Calculated properties

Within r2SCAN, tetragonal Ti5RuRh4 [P4/mmm, no. 123] is found to have a bulk modulus of 210 GPa.
Within r2SCAN+U, orthorhombic Ni3MoO4(TeO3)2 [P212121, no. 19] is found to have an average Bader volume per Ni atom of 9.1 Å^3, an average Bader volume per Mo atom of 10.5 Å^3, an average Bader volume per Te atom of 21.1 Å^3 and an average Bader volume per O atom of 14.2 Å^3.
Within r2SCAN+rVV10, monoclinic C7H7CuNO6 [C2/c, no. 15] is found to have a m_e* of 4.60 m₀.
monoclinic Ge4SiS6 [Cc, no. 9] was studied in r2SCAN, where its bandgap (r2SCAN, SOC not included) equals 1.74 eV.
tetragonal RhPtGaAl [P4mm, no. 99] was studied in r2SCAN, where its Drude plasma frequency equals 6.15 eV, its root-mean-square Fermi velocity equals 7.28 ×10⁵ m/s, its product of resistivity and mean free path equals 10.3 ×10⁻¹⁶ Ω m², its ħω_p,min equals 3.96 eV, its max. plasma freq. equals 6.99 eV and its resistivity scaling figure of merit ρλ for the best axis equals 7.86 ×10⁻¹⁶ Ω m².
Within r2SCAN, orthorhombic CeHf2N4 [Cmcm, no. 63] is found to have a L* value of 70, an a* (CIELAB colour) of -2, a CIELAB b* (+ yellow, − blue) of 13 and a C*_ab of 13.
Within r2SCAN, tetragonal BaCoZnGa2 [P4/mmm, no. 123] is found to have an absolute value of the nuclear quadrupole coupling constant of cobalt of 18.7 MHz, a highest pure quadrupole resonance frequency of cobalt of 4.00 MHz, an electric field gradient (EFG) V_zz at zinc nuclei of -11.7 ×10²¹ V/m², an asymmetry parameter of the electric field gradient at Zn of 0.00, an absolute value of the nuclear quadrupole coupling constant of zinc of 34.5 MHz and a highest pure quadrupole resonance frequency of zinc of 10.3 MHz.
Within r2SCAN, hexagonal yttrium monoselenide [P63/mmc, no. 194] is found to have an absorptive part of the interband relative permittivity at 0.5 eV of 57, an absorptive part of the interband relative permittivity at 0.75 eV of 56, an absorptive part of the interband relative permittivity at 1 eV of 32, an absorptive part of the interband relative permittivity at 1.25 eV of 20, an absorptive part of the interband relative permittivity at 1.5 eV of 19 and an absorptive part of the interband relative permittivity at 2 eV of 8.0.
Within r2SCAN, monoclinic BaRh2Sn2 [P21/c, no. 14] is found to have a computed band gap including spin-orbit coupling of 0.00 eV.
Within r2SCAN, LaNiAl4 [Pmma] is found to have an electric field gradient (EFG) V_zz at lanthanum nuclei of 7.17 ×10²¹ V/m², an asymmetry parameter of the electric field gradient at La of 0.30, an absolute value of the nuclear quadrupole coupling constant of lanthanum of 35.7 MHz, a highest pure quadrupole resonance frequency of lanthanum of 7.59 MHz, an electric field gradient (EFG) V_zz at nickel nuclei of 1.87 ×10²¹ V/m² and an asymmetry parameter of the electric field gradient at Ni of 0.13.
NaPdInF6 [P-31c] was studied in r2SCAN, where its N_v at 300 K equals 3.8e+21 cm⁻³, its spacing between the uppermost valence band and the next one of like spin equals 0.00 eV and its magnitude of the VBM offset between spin channels equals 0.33 eV.
Within r2SCAN, monoclinic Ba6Pd2S [P21/c, no. 14] is found to have a Drude plasma frequency of 1.24 eV, a root-mean-square Fermi velocity of 1.95 ×10⁵ m/s, a product of resistivity and mean free path of 65.9 ×10⁻¹⁶ Ω m², a ħω_p,min of 1.13 eV, a max. plasma freq. of 1.38 eV and a resistivity scaling figure of merit ρλ for the best axis of 54.9 ×10⁻¹⁶ Ω m².
trigonal RbNiInCl6 [P312, no. 149] was studied in r2SCAN+U+rVV10, where its Ni–Cl nearest-neighbor distance equals 2.42 angstrom, its In–Cl nearest-neighbor distance equals 2.52 angstrom and its Rb–Cl nearest-neighbor distance equals 3.23 angstrom.
RbK3Mg2Ge2 [Pm] was studied in HSE06, where its computed electronic band gap equals 0.2 eV.
Within r2SCAN, Y6MgZn5 [Immm] is found to have a L* value of 76, an a* (CIELAB colour) of 1, a CIELAB b* (+ yellow, − blue) of 0.00 and a C*_ab of 1.
orthorhombic Na2CaCuBr5 [Cmc21, no. 36] was studied in r2SCAN with spin–orbit coupling, where its valence-band spin splitting equals 18 meV, its valence-band spin-splitting constant equals 0.22 eV Å and its conduction-band spin splitting equals 0.00 meV.
monoclinic C5H5Ag2Cl2NS [P21/c, no. 14] was studied in r2SCAN+rVV10, where its shear elastic modulus equals 8.5 GPa, its Young's modulus of elasticity equals 22.7 GPa, its ν equals 0.34, its ρ equals 3.23 g/cm³, its bulk modulus (K) equals 22.8 GPa and its universal elastic anisotropy index equals 1.2.
Within r2SCAN, orthorhombic Pt2CdGe [Pmmn, no. 59] is found to have a mean net atomic charge of Pt from Bader analysis of -0.67 e, a mean net atomic charge of Cd from Bader analysis of 0.56 e and a mean net atomic charge of Ge from Bader analysis of 0.79 e.
Within r2SCAN, Zr3PdZn8 [R3m] is found to have a bulk modulus of 121 GPa.
monoclinic Tl2Ag2MnO6 [C2/m, no. 12] was studied in r2SCAN, where its hole effective mass along b equals 1.4 m₀, its effective mass of holes at an angle of 19° to [101] equals 2.1 m₀ and its effective mass of holes at an angle of 14° to [10−1] equals 2.9 m₀.
orthorhombic CuIn [Cmcm, no. 63] was studied in r2SCAN, where its average volume per atom equals 17 A^3/atom.
Within r2SCAN+rVV10, rhombohedral ordered Mg0.5Cd0.5Se [R3m, no. 160] is found to have a mean net atomic charge of Mg from Bader analysis of 1.65 e, a mean net atomic charge of Cd from Bader analysis of 0.81 e and a mean net atomic charge of Se from Bader analysis of -1.23 e.
Within r2SCAN, HfTi5N5 [C2/m] is found to have an unscreened Drude ħω_p of 3.69 eV, an unscreened plasma energy (minimum over polarisation directions) of 3.02 eV, a negative of the ratio of the real to the imaginary part of the permittivity at 633 nm of 0.57, an α_s (opaque sample) of 36 %, a daylight transmittance of a 10 nm film of 29 % and an absorptive part ε_2 of the interband dielectric function averaged from 800 to 2500 nm of 42.
orthorhombic Rb2CoBr4 [Pnma, no. 62] was studied in r2SCAN+U+rVV10, where its energy above the ground-state hull equals 0.0 meV per atom and its ρ equals 3.83 g/cm³.